Formula  System  Theory  Remark  Result
bare Ru(0001)  dichlorobis(cyclopentadienyl)hafnium adsorbed on a full inhibitor layer of acetylacetone (enol) (bound by Hacac → C5H7O2* + ½ H2; 2.5 per nm²), less one molecule per cell,, 1.57 nm² cell  transition-state theory on r2SCAN+rVV10  not checked against measurements; with estimated vibrations  activation energy for molecular desorption from the Arrhenius equation at 250 °C 1.25 eV; log10 of the pre-exponential for desorption of the adsorbed molecule without reaction, in s⁻¹, at 250 °C 18.6; log10 of the rate coefficient for molecular desorption in s⁻¹ at 150 °C 3.6; log10 of the rate coefficient for molecular desorption in s⁻¹ at 250 °C 6.5; log10 of the rate coefficient for molecular desorption in s⁻¹ at 350 °C 8.4
α-cristobalite SiO2(101) with 4.9 single silanols per nm²  (dimethylamino)trimethylsilane adsorbed, 1.63 nm² cell  transition-state theory on r2SCAN+rVV10  not checked against measurements  activation energy for molecular desorption from the Arrhenius equation at 250 °C 0.93 eV; log10 of the pre-exponential for desorption of the adsorbed molecule without reaction, in s⁻¹, at 250 °C 18.1; log10 of the rate coefficient for molecular desorption in s⁻¹ at 150 °C 6.9; log10 of the rate coefficient for molecular desorption in s⁻¹ at 250 °C 9.1; log10 of the rate coefficient for molecular desorption in s⁻¹ at 350 °C 10.5; log10 of the rate coefficient for molecular desorption in s⁻¹ at 450 °C 11.5
amorphous HfO2 surface bearing 6.7 OH groups per nm²  MoO2Cl2 adsorbed on a full inhibitor layer of butanethiol (bound by BuSH + OH* → C4H9S* + H2O; 3.3 per nm²), less one molecule per cell,, surface cell area 1.19 nm²  transition-state theory on HSE06-D3(BJ)//r2SCAN+rVV10  not checked against measurements; one patch of a glass that a learned potential made; with estimated vibrations  activation energy for molecular desorption from the Arrhenius equation at 400 °C 1.35 eV; log10 of the rate coefficient for molecular desorption in s⁻¹ at 250 °C 5.3; log10 of the rate coefficient for molecular desorption in s⁻¹ at 400 °C 8.2; log10 of the rate coefficient for molecular desorption in s⁻¹ at 550 °C 10.0
pristine W(110)  MoO2Cl2 adsorbed on a full inhibitor layer of butanal (bound by butanal → C4H7O* + ½ H2; 4.0 per nm²), less one molecule per cell,, surface cell area 1.48 nm²  transition-state theory on rev-vdW-DF2//r2SCAN+rVV10  not checked against measurements; with estimated vibrations  activation energy for molecular desorption from the Arrhenius equation at 400 °C 3.54 eV; log10 of the rate coefficient for molecular desorption in s⁻¹ at 250 °C -16.1; log10 of the rate coefficient for molecular desorption in s⁻¹ at 400 °C -8.5; log10 of the rate coefficient for molecular desorption in s⁻¹ at 550 °C -3.7
bare Cu(111)  tetrakis(dimethylamido)zirconium adsorbed on a full inhibitor layer of acetic acid (bound by AcOH → C2H3O2* + ½ H2; 6.7 per nm²), less one molecule per cell,, 1.48 nm² cell  transition-state theory on optB88-vdW//r2SCAN+rVV10  not checked against measurements; with estimated vibrations  activation energy for molecular desorption from the Arrhenius equation at 250 °C 0.88 eV; log10 of the rate coefficient for molecular desorption in s⁻¹ at 150 °C 8.5; log10 of the rate coefficient for molecular desorption in s⁻¹ at 250 °C 10.5; log10 of the rate coefficient for molecular desorption in s⁻¹ at 350 °C 11.9
amorphous Al2O3 with 7.2 OH per nm²  MoF6 adsorbed on a full inhibitor layer of acetic acid (bound by AcOH + OH* → C2H3O2* + H2O; 5.4 per nm²), less one molecule per cell,, 1.11 nm² cell  transition-state theory on r2SCAN+rVV10  not checked against measurements; one patch of a glass that a learned potential made; the reference layer relaxed to a lower form; the slab has a lower form; with estimated vibrations  activation energy for molecular desorption from the Arrhenius equation at 400 °C 0.42 eV; log10 of the pre-exponential for desorption of the adsorbed molecule without reaction, in s⁻¹, at 400 °C 15.3; log10 of the rate coefficient for molecular desorption in s⁻¹ at 250 °C 11.2; log10 of the rate coefficient for molecular desorption in s⁻¹ at 400 °C 12.2; log10 of the rate coefficient for molecular desorption in s⁻¹ at 550 °C 12.7
clean TiN(100)  HfCl4 adsorbed on a full inhibitor layer of bis(dimethylamino)dimethylsilane (bound by SiMe2(NMe2)2 → SiC4H12N* + C2H6N*; 1.1 per nm²), surface cell area 1.78 nm²  transition-state theory on r2SCAN+rVV10  not checked against measurements; its electronic state is in doubt; with estimated vibrations  activation energy for molecular desorption from the Arrhenius equation at 250 °C 2.94 eV; log10 of the pre-exponential for desorption of the adsorbed molecule without reaction, in s⁻¹, at 250 °C 18.0; log10 of the rate coefficient for molecular desorption in s⁻¹ at 150 °C -17.1; log10 of the rate coefficient for molecular desorption in s⁻¹ at 250 °C -10.3; log10 of the rate coefficient for molecular desorption in s⁻¹ at 350 °C -5.8
amorphous Si3N4 with 4.3 NH2 and 4.3 NH per nm²  tetrakis(dimethylamido)hafnium adsorbed on a full inhibitor layer of pivalic acid (bound by tBuCOOH + NH2* → C5H9O2* + NH3; 3.4 per nm²), less one molecule per cell,, 1.16 nm² cell  transition-state theory on r2SCAN+rVV10  not checked against measurements; one patch of a glass that a learned potential made; the slab has a lower form; with estimated vibrations  activation energy for molecular desorption from the Arrhenius equation at 250 °C 0.65 eV; log10 of the pre-exponential for desorption of the adsorbed molecule without reaction, in s⁻¹, at 250 °C 19.1; log10 of the rate coefficient for molecular desorption in s⁻¹ at 150 °C 11.4; log10 of the rate coefficient for molecular desorption in s⁻¹ at 250 °C 12.9
amorphous Ta2O5 with 4.7 OH per nm²  H2O adsorbed on a full inhibitor layer of (dimethylamino)trimethylsilane (bound by SiMe3(NMe2) + H* → SiC3H9* + C2H7N; 3.9 per nm²), 1.27 nm² cell  transition-state theory on ωB97M-V//r2SCAN+rVV10  r2SCAN+rVV10 missed its lab check on layers' densities and losses; one patch of a glass that a learned potential made; the slab has a lower form  activation energy for molecular desorption from the Arrhenius equation at 250 °C 0.65 eV; log10 of the rate coefficient for molecular desorption in s⁻¹ at 150 °C 8.7; log10 of the rate coefficient for molecular desorption in s⁻¹ at 250 °C 10.2; log10 of the rate coefficient for molecular desorption in s⁻¹ at 350 °C 11.2; log10 of the rate coefficient for molecular desorption in s⁻¹ at 450 °C 11.9
pristine Mo(110)  MoOCl4 adsorbed on a full inhibitor layer of acetic acid (bound by AcOH → C2H3O* + O* + ½ H2; 3.9 per nm²), less one molecule per cell,, surface cell area 1.54 nm²  transition-state theory on r2SCAN+rVV10  not checked against measurements; with estimated vibrations  activation energy for molecular desorption from the Arrhenius equation at 400 °C 3.73 eV; log10 of the pre-exponential for desorption of the adsorbed molecule without reaction, in s⁻¹, at 400 °C 17.6; log10 of the rate coefficient for molecular desorption in s⁻¹ at 250 °C -18.4; log10 of the rate coefficient for molecular desorption in s⁻¹ at 400 °C -10.4; log10 of the rate coefficient for molecular desorption in s⁻¹ at 550 °C -5.3
hydroxylated m-ZrO2(-111) with 4.5 bridging OH/nm²  trimethoxy(propyl)silane adsorbed, surface cell area 1.33 nm²  transition-state theory on rev-vdW-DF2//r2SCAN+rVV10  not checked against measurements; includes a rearrangement of the surface  activation energy for molecular desorption from the Arrhenius equation at 250 °C 1.74 eV; log10 of the rate coefficient for molecular desorption in s⁻¹ at 150 °C 2.9; log10 of the rate coefficient for molecular desorption in s⁻¹ at 250 °C 6.8; log10 of the rate coefficient for molecular desorption in s⁻¹ at 350 °C 9.5; log10 of the rate coefficient for molecular desorption in s⁻¹ at 450 °C 11.4